DFT results

With transition-state theory on ωB97M-V//r²SCAN+rVV10, we obtain for the reaction BCl3 → BCl2* + Cl* on non-crystalline Al2O3 with 7.2 surface OH groups per square nanometer (1.11 nm² supercell, gas pressure 10 Pa) (remark: r2SCAN+rVV10 missed its lab check on sticking probabilities; includes a surface proton's move; one patch of a glass that a learned potential made; other bonds change too; the product can fall back, so it assumes a further step that takes 1 s; the slab has a lower form) a lg(r_net / s⁻¹) per site, competing pathways excluded, T = 150 °C of -4.5, a lg(r_net / s⁻¹) per site, competing pathways excluded, T = 250 °C of -3.6, a lg(r_net / s⁻¹) per site, competing pathways excluded, T = 350 °C of -3.0 and a lg(r_net / s⁻¹) per site, competing pathways excluded, T = 450 °C of -3.0.
Calculations on the reaction N-H* + Hf(NMe2)4 → N-Hf(NMe2)3* + HNMe2 (Hf(NMe2)4 = tetrakis(dimethylamido)hafnium) at a full inhibitor layer of HCOOH (bound by HCOOH + NH2* → CHO2* + NH3; 4.3 per nm²) on amorphous Si3N4 surface with 4.3 NH2 nm⁻² and 4.3 NH nm⁻² (1.16 nm² supercell, gas pressure 10 Pa) with transition-state theory on r²SCAN+rVV10 (remark: not checked against measurements; an unconfirmed saddle; its edge-sharing tetrahedra may be unusually reactive; one patch of a glass that a learned potential made; the separated products may be too high; the slab has a lower form; with estimated vibrations) yield a lg(r_net / s⁻¹) per site, competing pathways excluded, T = 150 °C of -0.1, a lg(r_net / s⁻¹) per site, competing pathways excluded, T = 250 °C of -0.9 and a lg(r_net / s⁻¹) per site, competing pathways excluded, T = 350 °C of -1.5.
Calculations on the reaction Ru(chd)(CO)3 → Ru(chd)(CO)2* + CO* (Ru(chd)(CO)3 = tricarbonyl(1,3-cyclohexadiene)ruthenium) on bare Mo(110) (1.12 nm² cell, gas at 10 Pa) with transition-state theory on rev-vdW-DF2//r²SCAN+rVV10 (remark: this method missed its lab check on sticking probabilities; the product can fall back, so it assumes a further step that takes 1 s) yield a lg(r_net / s⁻¹) per site, competing pathways excluded, T = 150 °C of 1.6, a lg(r_net / s⁻¹) per site, competing pathways excluded, T = 250 °C of 1.4, a lg(r_net / s⁻¹) per site, competing pathways excluded, T = 350 °C of 1.3 and a lg(r_net / s⁻¹) per site, competing pathways excluded, T = 450 °C of 1.2.
Calculations on the reaction O-H* + Ru(chd)(CO)3 → O-Ru(CO)3(chd·H)* (Ru(chd)(CO)3 = tricarbonyl(1,3-cyclohexadiene)ruthenium) on amorphous HfO2 with 6.7 OH per nm² (1.19 nm² cell, gas at 10 Pa) with transition-state theory on HSE06-D3(BJ)//r²SCAN+rVV10 (remark: r2SCAN+rVV10 missed its lab check on sticking probabilities; a lower path may exist; includes a surface proton's move; one patch of a glass that a learned potential made; the product can fall back, so it assumes a further step that takes 1 s; with estimated vibrations) yield a lg(r_net / s⁻¹) per site, competing pathways excluded, T = 150 °C of -22.1, a lg(r_net / s⁻¹) per site, competing pathways excluded, T = 250 °C of -20.4, a lg(r_net / s⁻¹) per site, competing pathways excluded, T = 350 °C of -19.4 and a lg(r_net / s⁻¹) per site, competing pathways excluded, T = 450 °C of -18.7.
With transition-state theory on optB88-vdW//r²SCAN+rVV10, we obtain for the reaction O-H* + RuO4 → O-RuO3(OH)* on model Ru native oxide: disordered RuO2 overlayer on Ru(0001), 3.8 OH per nm² (1.57 nm² supercell, gas pressure 10 Pa) (remark: r2SCAN+rVV10 missed its lab check on sticking probabilities; a structure isn't fully relaxed; includes a rearrangement of the surface; its electronic state is in doubt; one patch of a glass that a learned potential made; other bonds change too; the product can fall back, so it assumes a further step that takes 1 s) a lg(r_net / s⁻¹) per site, competing pathways excluded, T = 150 °C of 4.0, a lg(r_net / s⁻¹) per site, competing pathways excluded, T = 250 °C of 3.4, a lg(r_net / s⁻¹) per site, competing pathways excluded, T = 350 °C of 2.5 and a lg(r_net / s⁻¹) per site, competing pathways excluded, T = 450 °C of 0.5.
With transition-state theory on rev-vdW-DF2//r²SCAN+rVV10, we obtain for the reaction SiMe3(NMe2) → SiMe3* + NMe2* (opening one of the surface's Si-O bonds; SiMe3(NMe2) = (dimethylamino)trimethylsilane) on dried amorphous SiO2, with strained, exposed Si and 1.4 free OH per nm² (1.45 nm² cell, gas at 10 Pa) (remark: this method missed its lab check on sticking probabilities; a lower path may exist; an unconfirmed saddle; one patch of a glass that a learned potential made; the slab has a lower form; with estimated vibrations) a lg(r_net / s⁻¹) per site, competing pathways excluded, T = 150 °C of 3.2, a lg(r_net / s⁻¹) per site, competing pathways excluded, T = 250 °C of 4.2, a lg(r_net / s⁻¹) per site, competing pathways excluded, T = 350 °C of 3.8 and a lg(r_net / s⁻¹) per site, competing pathways excluded, T = 450 °C of 3.2.
Calculations on the reaction Hf(NMe2)4 → Hf(NMe2)3* + NMe2* (Hf(NMe2)4 = tetrakis(dimethylamido)hafnium) at a full inhibitor layer of hexanethiol (bound by HexSH → C6H13S* + ½ H2; 5.7 per nm²) on pristine Ru(0001) (1.57 nm² supercell, gas pressure 10 Pa) with transition-state theory on optB88-vdW//r²SCAN+rVV10 (remark: not checked against measurements; from a constrained structure, not a true saddle; the final products' energy is unknown; the inhibitors move aside, over an unknown barrier; with estimated vibrations) yield a lg(r_net / s⁻¹) per site, competing pathways excluded, T = 150 °C of -105.0, a lg(r_net / s⁻¹) per site, competing pathways excluded, T = 250 °C of -86.3 and a lg(r_net / s⁻¹) per site, competing pathways excluded, T = 350 °C of -73.5.
Calculations on the reaction O-H* + Ru(EtCp)(NC4H4) → O-Ru(NC4H4)* + EtCpH (Ru(EtCp)(NC4H4) = (ethylcyclopentadienyl)(pyrrolyl)ruthenium) on hydroxylated m-ZrO2(-111) with 4.5 bridging OH/nm² (1.33 nm² supercell, gas pressure 10 Pa) with transition-state theory on optB88-vdW//r²SCAN+rVV10 (remark: r2SCAN+rVV10 missed its lab check on sticking probabilities; a higher saddle may lie on the way; an upper limit; with estimated vibrations) yield a lg(r_net / s⁻¹) per site, competing pathways excluded, T = 150 °C of -12.9, a lg(r_net / s⁻¹) per site, competing pathways excluded, T = 250 °C of -7.2, a lg(r_net / s⁻¹) per site, competing pathways excluded, T = 350 °C of -5.0 and a lg(r_net / s⁻¹) per site, competing pathways excluded, T = 450 °C of -4.0.
With transition-state theory on optB88-vdW//r²SCAN+rVV10, we obtain for the reaction RuO4 → RuO3* + O* at a full inhibitor layer of 1,2,4-triazole (bound by triazole → C2H2N3* + ½ H2; 5.6 per nm²) on TiN(100) (clean surface) (1.78 nm² supercell, gas pressure 10 Pa) (remark: not checked against measurements; from a constrained structure, not a true saddle; the top may be a constrained point on the way into the layer; with estimated vibrations) a lg(r_net / s⁻¹) per site, competing pathways excluded, T = 150 °C of -11.8, a lg(r_net / s⁻¹) per site, competing pathways excluded, T = 250 °C of -9.5 and a lg(r_net / s⁻¹) per site, competing pathways excluded, T = 350 °C of -7.8.
Calculations on the reaction MoOF4 → MoF4* + O* at a full inhibitor layer of butanethiol (bound by BuSH → C4H9* + S* + ½ H2; 2.7 per nm²), less one molecule per cell, on pristine W(110) (1.48 nm² supercell, gas pressure 10 Pa) with transition-state theory on rev-vdW-DF2//r²SCAN+rVV10 (remark: not checked against measurements; the product can fall back, so it assumes a further step that takes 1 s; with estimated vibrations) yield a lg(r_net / s⁻¹) per site, competing pathways excluded, T = 250 °C of 1.7, a lg(r_net / s⁻¹) per site, competing pathways excluded, T = 400 °C of 1.5 and a lg(r_net / s⁻¹) per site, competing pathways excluded, T = 550 °C of 1.4.
With transition-state theory on rev-vdW-DF2//r²SCAN+rVV10, we obtain for the reaction N-H* + SiMe2(NMe2)2 → N-SiMe2(NMe2)* + HNMe2 (SiMe2(NMe2)2 = bis(dimethylamino)dimethylsilane) on AlN(0001) with θ(NH2) = 0.75 and θ(NH3) = 0.25 per top-layer Al atom (1.00 nm² supercell, gas pressure 10 Pa) (remark: this method missed its lab check on sticking probabilities; includes a surface proton's move; the polar slab has an unscreened field) a lg(r_net / s⁻¹) per site, competing pathways excluded, T = 150 °C of -29.3, a lg(r_net / s⁻¹) per site, competing pathways excluded, T = 250 °C of -24.6, a lg(r_net / s⁻¹) per site, competing pathways excluded, T = 350 °C of -21.4 and a lg(r_net / s⁻¹) per site, competing pathways excluded, T = 450 °C of -19.1.
With transition-state theory on ωB97M-V//r²SCAN+rVV10, we obtain for the reaction O-H* + Ru(EtCp)(NC4H4) → O-Ru(EtCp)* + pyrrole (Ru(EtCp)(NC4H4) = (ethylcyclopentadienyl)(pyrrolyl)ruthenium) on non-crystalline Ta2O5 with 4.7 surface OH groups per square nanometer (1.27 nm² supercell, gas pressure 10 Pa) (remark: r2SCAN+rVV10 missed its lab check on sticking probabilities; a lower path may exist; one patch of a glass that a learned potential made; the slab has a lower form) a lg(r_net / s⁻¹) per site, competing pathways excluded, T = 150 °C of -6.6, a lg(r_net / s⁻¹) per site, competing pathways excluded, T = 250 °C of -2.0, a lg(r_net / s⁻¹) per site, competing pathways excluded, T = 350 °C of 0.9 and a lg(r_net / s⁻¹) per site, competing pathways excluded, T = 450 °C of 1.8.